amorphous oxide with a metal composition of In:Ga:Zn = 3:1:1, In atom (bonded to 4 O; to 5 O without the defect; 2.29 Å from the defect) at interstitial H (charge -1; as a hydroxyl; nearest metals In at 2.3 Å, Zn at 2.3 Å, Zn at 2.6 Å, In at 2.7 Å and In at 2.8 Å) by HSE06 on r²SCAN geometries (remark: such values missed their lab check, which had only other elements; a learned potential made the glass; it may ionize in a larger cell; metals trap two of the electrons, and in HSE06 such forms are almost never as stable as charge +1) => C_Q(¹¹⁵In) 412 MHz
amorphous oxide with a metal composition of In:Ga:Zn = 1:3:2, In atom (bonded to 6 O; 3.93 Å from the defect) at interstitial H (charge -1; as H on metal; nearest metals Zn at 1.8 Å, In at 2.0 Å, Zn at 2.0 Å, Ga at 3.1 Å and Zn at 3.6 Å) by HSE06 on r²SCAN geometries (remark: such values missed their lab check, which had only other elements; a learned potential made the glass; usually not the lowest form at this charge; includes a lasting rearrangement of the glass) => C_Q(¹¹⁵In) 222 MHz
amorphous oxide with a metal composition of In:Ga:Zn = 10:1:1, In atom (with a share of the trapped electrons; neighbours O at 2.14, 2.20, 2.22 and 2.35 Å; nearest metal In at 2.92 Å; 1.78 Å from the defect) at an O vacancy with one H 2.1 Å away (charge -1; as H on metal; the missing O was bonded to 3 In and 1 Zn; the metals nearest to the vacant site are In at 1.6 Å, In at 1.8 Å, Zn at 2.4 Å, In at 2.8 Å and In at 3.5 Å) by r2SCAN (remark: such values missed their lab check, which had only other elements; a learned potential made the glass; it may ionize in a larger cell; metals trap two of the electrons, and in HSE06 such forms are almost never as stable as charge +1) => C_Q(¹¹⁵In) -214 MHz, EFG asymmetry parameter η 0.43
amorphous ternary oxide containing indium and gallium in a mole ratio of 1 to 1, In atom (with a share of the trapped electrons; neighbours O at 2.09, 2.14 and 2.15 Å; nearest metal Ga at 2.60 Å; 1.66 Å from the defect) at an O vacancy with one H 2.1 Å away (charge -1; as H on metal; the missing O was bonded to 3 Ga; the metals nearest to the vacant site are Ga at 1.7 Å, In at 1.7 Å, Ga at 2.7 Å, Ga at 3.3 Å and Ga at 3.4 Å) by LAK on r²SCAN geometries (remark: such values missed their lab check, which had only other elements; a learned potential made the glass; metals trap two of the electrons, and in HSE06 such forms are almost never as stable as charge +1; includes a lasting rearrangement of the glass) => C_Q(¹¹⁵In) 227 MHz, EFG asymmetry parameter η 0.65
amorphous In-Zn oxide (In:Zn = 5:1), In atom (bonded to 6 O at 2.18 to 2.29 Å), defect-free, quenched sample 4 by r²SCAN with semicore states (remark: such values missed their lab check, which had only other elements; a learned potential made the glass) => C_Q(¹¹⁵In) -109 MHz
amorphous ternary oxide containing indium and zinc in a mole ratio of 2 to 1, In atom (bonded to 5 O at 2.05 to 2.28 Å), pristine structure from quench run 5 by LAK on r²SCAN geometries (remark: such values missed their lab check, which had only other elements; a learned potential made the glass) => C_Q(¹¹⁵In) -250 MHz
non-crystalline InGaZnO4 formed by cooling at 3 kelvin per picosecond, In atom (bonded to 5 O; to 6 O without the defect; 3.98 Å from the defect) at an O vacancy with one H 4.4 Å away (charge +1; as H on metal; the missing O was bonded to 2 Ga and 1 Zn; the metals nearest to the vacant site are Ga at 1.8 Å, Ga at 2.0 Å, Zn at 2.7 Å, Zn at 2.9 Å and Zn at 3.2 Å) by r2SCAN (remark: such values missed their lab check, which had only other elements; a learned potential made the glass) => C_Q(¹¹⁵In) -412 MHz, EFG asymmetry parameter η 0.23
amorphous In-Zn oxide (In:Zn = 1:1), In atom (bonded to 5 O at 2.04 to 2.34 Å), defect-free, quenched sample 7 by LAK on r²SCAN geometries (remark: such values missed their lab check, which had only other elements; a learned potential made the glass) => C_Q(¹¹⁵In) -343 MHz
amorphous oxide with a metal composition of In:Ga:Zn = 1:3:6, In atom (bonded to 6 O at 2.05 to 2.60 Å), pristine structure from quench run 5 by r²SCAN with semicore states (remark: such values missed their lab check, which had only other elements; a learned potential made the glass) => C_Q(¹¹⁵In) -361 MHz
amorphous oxide with a metal composition of In:Ga:Zn = 1:4:1, In atom (with a share of the trapped electrons; neighbours O at 2.19, 2.22, 2.23, 2.37 and 2.49 Å; nearest metal Zn at 2.61 Å; 3.01 Å from the defect) at interstitial H (charge -1; as a hydroxyl; nearest metals Ga at 2.2 Å, Ga at 2.7 Å, Ga at 2.7 Å, Ga at 2.8 Å and In at 3.0 Å) by r2SCAN (remark: such values missed their lab check, which had only other elements; a learned potential made the glass; metals trap two of the electrons, and in HSE06 such forms are almost never as stable as charge +1; includes a lasting rearrangement of the glass) => C_Q(¹¹⁵In) -325 MHz, EFG asymmetry parameter η 0.47
amorphous oxide with a metal composition of In:Ga:Zn = 2:1:2, In atom (bonded to 5 O at 2.13 to 2.16 Å), pristine structure from quench run 6 by r²SCAN with semicore states (remark: such values missed their lab check, which had only other elements; a learned potential made the glass) => C_Q(¹¹⁵In) -200 MHz
amorphous oxide with a metal composition of In:Ga:Zn = 5:1:3, In atom (with a share of the trapped electrons; neighbours O at 2.16, 2.17 and 2.57 Å; H at 1.74 Å; nearest metal In at 2.76 Å; 1.53 Å from the defect) at an O vacancy with one H 2.4 Å away (charge -1; as H on metal; the missing O was bonded to 2 In, 1 Ga and 1 Zn; the metals nearest to the vacant site are In at 1.5 Å, In at 1.8 Å, Zn at 2.6 Å, Ga at 2.9 Å and Zn at 3.7 Å) by HSE06 on r²SCAN geometries (remark: such values missed their lab check, which had only other elements; a learned potential made the glass; it may ionize in a larger cell; metals trap two of the electrons, and in HSE06 such forms are almost never as stable as charge +1) => C_Q(¹¹⁵In) -400 MHz, EFG asymmetry parameter η 0.60
amorphous ternary oxide containing indium and gallium in a mole ratio of 1 to 2, In atom (neighbours O at 2.02, 2.07, 2.10, 2.20 and 2.30 Å; nearest metal Ga at 3.01 Å; 2.72 Å from the defect) at an O vacancy (charge +2; the missing O was bonded to 3 In and 1 Ga; nearest metals Ga at 2.3 Å, In at 2.3 Å, In at 2.4 Å, In at 2.7 Å and Ga at 2.9 Å) by LAK on r²SCAN geometries (remark: such values missed their lab check, which had only other elements; a learned potential made the glass; the sign means little, as η is near 1) => C_Q(¹¹⁵In) 346 MHz, EFG asymmetry parameter η 0.92
amorphous oxide with a metal composition of In:Ga:Zn = 2:1:3, In atom (bonded to 5 O at 2.09 to 2.17 Å), pristine structure from quench run 7 by LAK on r²SCAN geometries (remark: such values missed their lab check, which had only other elements; a learned potential made the glass) => C_Q(¹¹⁵In) 250 MHz
amorphous ternary oxide containing indium and gallium in a mole ratio of 2 to 1, In atom (bonded to 5 O; 3.54 Å from the defect) at interstitial H (charge +1; as a hydroxyl; nearest metals In at 2.5 Å, In at 2.5 Å, In at 2.8 Å, In at 3.0 Å and In at 3.1 Å) by LAK on r²SCAN geometries (remark: such values missed their lab check, which had only other elements; a learned potential made the glass) => C_Q(¹¹⁵In) 243 MHz
amorphous-phase In2O3, In atom (bonded to 6 O; 3.91 Å from the defect) at interstitial H (charge -1; as H on metal; nearest metals In at 2.0 Å, In at 2.1 Å, In at 2.4 Å, In at 2.8 Å and In at 3.3 Å) by HSE06 on r²SCAN geometries (remark: such values missed their lab check, which had only other elements; a learned potential made the glass; usually not the lowest form at this charge) => C_Q(¹¹⁵In) 201 MHz
amorphous oxide with a metal composition of In:Ga:Zn = 4:1:1, In atom (bonded to 5 O at 2.00 to 2.25 Å), pristine structure from quench run 5 by r²SCAN with semicore states (remark: such values missed their lab check, which had only other elements; a learned potential made the glass; the sign means little, as η is near 1) => C_Q(¹¹⁵In) -312 MHz
amorphous oxide with a metal composition of In:Ga:Zn = 2:3:1, In atom (bonded to 5 O; 3.42 Å from the defect) at an O vacancy with one H 2.5 Å away (charge -1; as H on metal; the missing O was bonded to 2 Ga and 1 Zn; the metals nearest to the vacant site are Ga at 1.4 Å, Zn at 1.6 Å, Ga at 2.9 Å, Ga at 3.4 Å and Zn at 3.4 Å) by r2SCAN (remark: such values missed their lab check, which had only other elements; a learned potential made the glass; metals trap two of the electrons, and in HSE06 such forms are almost never as stable as charge +1) => C_Q(¹¹⁵In) -388 MHz, EFG asymmetry parameter η 0.87
amorphous In-Ga oxide (In:Ga = 1:5), In atom (bonded to 5 O at 2.04 to 2.19 Å), defect-free, quenched sample 5 by LAK on r²SCAN geometries (remark: such values missed their lab check, which had only other elements; a learned potential made the glass) => C_Q(¹¹⁵In) -169 MHz
amorphous In-Ga-Zn oxide (In:Ga:Zn = 3:2:1), In atom (bonded to 6 O; 3.22 Å from the defect) at an O vacancy holding one H (charge -1; as H on metal; the missing O was bonded to 2 In and 1 Ga; nearest metals Ga at 1.7 Å, In at 1.8 Å, In at 2.2 Å, Ga at 3.1 Å and Ga at 3.4 Å) by r2SCAN (remark: such values missed their lab check, which had only other elements; a learned potential made the glass; it may ionize in a larger cell; metals trap two of the electrons, and in HSE06 such forms are almost never as stable as charge +1) => C_Q(¹¹⁵In) -241 MHz, EFG asymmetry parameter η 0.39
amorphous In-Zn oxide (In:Zn = 1:2), In atom (bonded to 6 O; 3.61 Å from the defect) at an O vacancy with two H 4.1 and 4.2 Å away (charge 0; as two H on metals; the missing O was bonded to 4 In; the metals nearest to the vacant site are In at 2.3 Å, In at 2.6 Å, In at 2.6 Å, In at 2.8 Å and Zn at 3.0 Å) by HSE06 on r²SCAN geometries (remark: such values missed their lab check, which had only other elements; a learned potential made the glass) => C_Q(¹¹⁵In) -235 MHz
amorphous oxide with a metal composition of In:Ga:Zn = 1:2:1, In atom (bonded to 5 O; 3.93 Å from the defect) at an O vacancy with one H 2.3 Å away (charge -1; as H on metal; the missing O was bonded to 1 In, 2 Ga and 1 Zn; the metals nearest to the vacant site are Ga at 1.6 Å, In at 1.7 Å, Ga at 2.5 Å, Zn at 2.6 Å and In at 3.7 Å) by LAK on r²SCAN geometries (remark: such values missed their lab check, which had only other elements; a learned potential made the glass; metals trap two of the electrons, and in HSE06 such forms are almost never as stable as charge +1) => C_Q(¹¹⁵In) -265 MHz
amorphous ternary oxide containing indium and gallium in a mole ratio of 3 to 1, In atom (bonded to 7 O; 3.17 Å from the defect) at interstitial H (charge -1; as H on metal; nearest metals In at 1.9 Å, In at 2.0 Å, Ga at 2.7 Å, In at 3.2 Å and In at 3.2 Å) by LAK on r²SCAN geometries (remark: such values missed their lab check, which had only other elements; a learned potential made the glass; usually not the lowest form at this charge; includes a lasting rearrangement of the glass) => C_Q(¹¹⁵In) 158 MHz
amorphous oxide with a metal composition of In:Ga:Zn = 1:1:4, In atom (bonded to 5 O; 3.45 Å from the defect) at interstitial H (charge -1; as H on metal; nearest metals Zn at 1.8 Å, Ga at 1.8 Å, Zn at 2.2 Å, Zn at 2.5 Å and Zn at 2.7 Å) by HSE06 on r²SCAN geometries (remark: such values missed their lab check, which had only other elements; a learned potential made the glass; usually not the lowest form at this charge) => C_Q(¹¹⁵In) 292 MHz